Computed values

When Mn2Co2RhPtAl2 (space group P-4m2) is calculated with r²SCAN, the magnetisation is 1.05 T and the spin polarisation at Fermi level is 42 %.
When VNi14In (space group P4/mmm) is calculated with r²SCAN, the magnetisation is 0.43 T and the spin polarisation at Fermi level is -75 %.
We ran r2SCAN+U on K2CrO3 (space group C2/c) and found that its magnetisation is 0.25 T.
We ran r²SCAN on Mg2ZrCo9 (space group R-3m) and found that its magnetisation is 1.03 T and its spin polarisation at Fermi level is -56 %.
We ran r²SCAN on La5Sn3Se (space group P6_3/mcm) and found that its magnetisation is 0.039 T and its spin polarisation at Fermi level is 76 %.
We ran r²SCAN on Cs3KCd2F9 (space group P-3m1) and found that its magnetisation is 0.040 T and its spin polarisation at Fermi level is -100 %.
We ran r2SCAN+U on BiV5O10 (space group C2/m) and found that its magnetisation is 0.45 T.
When CuPdRh2O6 (space group Cmmm) is calculated with r²SCAN, the magnetisation is 0.27 T and the spin polarisation at Fermi level is -42 %.
We ran r2SCAN+rVV10 on Tl2Pu2Br7 (space group Cmmm) and found that its magnetisation is 0.34 T and its spin polarisation at Fermi level is 100 %.
We ran r²SCAN on RbNa2Pa2O7 (space group I4/mmm) and found that its magnetisation is 0.047 T and its spin polarisation at Fermi level is -49 %.
When La7Pt2Te2 (space group Imm2) is calculated with r²SCAN, the magnetisation is 0.002 T and the spin polarisation at Fermi level is 0.0 %.
When HgNp(PO4)2 (space group C2/m) is calculated with r2SCAN+U, the magnetisation is 0.19 T.
When La10Ga5Cl4 (space group I4/mcm) is calculated with r2SCAN+rVV10, the magnetisation is 0.004 T and the spin polarisation at Fermi level is -9 %.
We ran r2SCAN+rVV10 on EuRuB (space group P4/nmm) and found that its magnetisation is 1.48 T and its spin polarisation at Fermi level is 32 %.
When AgCoCr4Se8 (space group F-43m) is calculated with r²SCAN, the magnetisation is 0.35 T and the spin polarisation at Fermi level is 52 %.
When Zr2NiSi (space group Amm2) is calculated with r²SCAN, the magnetisation is 0.13 T and the spin polarisation at Fermi level is -7 %.
When La2Zn3Si (space group Fmmm) is calculated with r²SCAN, the magnetisation is 0.067 T and the spin polarisation at Fermi level is 32 %.
We ran r2SCAN+rVV10 on Ba2MnGaTe5 (space group Cmc2_1) and found that its magnetisation is 0.15 T and its spin polarisation at Fermi level is 93 %.
When FePd12Sn3 (space group P4/mmm) is calculated with r²SCAN, the magnetisation is 0.22 T and the spin polarisation at Fermi level is -27 %.
We ran r²SCAN on La5Sn (space group Cmmm) and found that its magnetisation is 0.021 T and its spin polarisation at Fermi level is -2 %.
We ran r²SCAN on Ti3Fe8Si (space group R3m) and found that its magnetisation is 1.13 T and its spin polarisation at Fermi level is -4 %.
We ran r2SCAN+rVV10 on C28H28CuN2O8 (space group P-1) and found that its magnetisation is 0.019 T.
We ran r²SCAN on Ti2NbCo9 (space group R-3m) and found that its magnetisation is 0.87 T and its spin polarisation at Fermi level is -42 %.
When MgZrNi10 (space group Pmmm) is calculated with r²SCAN, the magnetisation is 0.32 T and the spin polarisation at Fermi level is -49 %.
When cubic Laves phase GdRh2 is calculated with r²SCAN, the magnetisation is 1.54 T and the spin polarisation at Fermi level is 5 %. When it is measured, the saturation moment per atom is 2.27 μB (cubic Laves).
We ran r²SCAN on Sc4PdAl (space group F-43m) and found that its magnetisation is 0.079 T and its spin polarisation at Fermi level is 39 %.
We ran r2SCAN+rVV10 on CsCe2S6 (space group Amm2) and found that its magnetisation is 0.046 T and its spin polarisation at Fermi level is 100 %.
We ran r²SCAN on Sr2Ni17 (space group R-3m) and found that its magnetisation is 0.49 T and its spin polarisation at Fermi level is -69 %.
We ran r²SCAN on Bi2NpO6 (space group Pnnm) and found that its magnetisation is 0.076 T.
We ran r2SCAN+U on CaCrF4 (space group I4/mcm) and found that its magnetisation is 0.60 T.
When Y6AuC3 (space group P2_1/m) is calculated with r²SCAN, the magnetisation is 0.026 T and the spin polarisation at Fermi level is 9 %.
When C24H34CoN2O10 (space group P-1) is calculated with r2SCAN+rVV10, the magnetisation is 0.059 T.